Computed values

According to DFT-r2SCAN, the Cd_Ga–H_i center in hexagonal gallium(III) nitride (net charge 0 e) (remark: such values missed their lab check) has an initial-state N 1s binding-energy shift from the perfect crystal (one atom 0.7 Å from the defect's centre) of 0.61 eV, an initial-state N 1s binding-energy shift from the perfect crystal (mean over 2 atoms 3.1 Å from the defect's centre, the 3rd highest in value of 3 sorts there) of -0.49 eV, an initial-state N 1s binding-energy shift from the perfect crystal (one atom 3.1 Å from the defect's centre, the 2nd highest in value of 3 sorts there) of -0.42 eV, an initial-state N 1s binding-energy shift from the perfect crystal (one atom 3.1 Å from the defect's centre, the highest in value of 3 sorts there) of 0.17 eV and an initial-state N 1s binding-energy shift from the perfect crystal (mean over 4 atoms 3.4 Å from the defect's centre) of 0.08 eV.
According to DFT-r2SCAN, the Ca_Al–Ge_Al center in wurtzite aluminum nitride (P6_3mc) (net charge 0 e) (remark: such values missed their lab check) has an initial-state N 1s binding-energy shift from the perfect crystal (one atom 1.3 Å from the defect's centre) of 0.03 eV, an initial-state N 1s binding-energy shift from the perfect crystal (one atom 2.4 Å from the defect's centre) of 1.03 eV, an initial-state N 1s binding-energy shift from the perfect crystal (one atom 2.5 Å from the defect's centre) of 0.99 eV, an initial-state N 1s binding-energy shift from the perfect crystal (one atom 2.7 Å from the defect's centre, the lower in value of 2 sorts there) of -1.01 eV, an initial-state N 1s binding-energy shift from the perfect crystal (one atom 2.7 Å from the defect's centre, the higher in value of 2 sorts there) of -0.72 eV and an initial-state N 1s binding-energy shift from the perfect crystal (one atom 3.3 Å from the defect's centre) of 0.81 eV.